## interstitial hydrogen just below the tungsten (110) surface, 1.8 H atoms/nm², most stable site up to 2.15 Å deep
rev-vdW-DF2 results
lowest of three vibrational eigenfrequencies with only the H atom free to move: 1048 cm^-1
frequency ν of the second stiffest of the three localized H modes with the host held fixed: 1427 cm^-1
frozen-host frequency of the hardest of the three vibrational modes of the hydrogen atom: 1521 cm^-1

## transition state for diffusion of H into the Al-terminated θ-CuAl2(001) surface, the most weakly bound atom of an adsorbed layer of 9.6 H atoms/nm² (7 per cell), with the others left on the surface, between its most stable site up to 2.15 Å deep and that 2.15 to 5 Å deep
rev-vdW-DF2 results
remark: the saddle leads to a state with another adatom moved
frozen-host vibration frequency of the hydrogen atom for the softer of its two modes transverse to the path: 624 cm^-1
higher frequency of the two H modes orthogonal to the reaction coordinate in a rigid host: 1183 cm^-1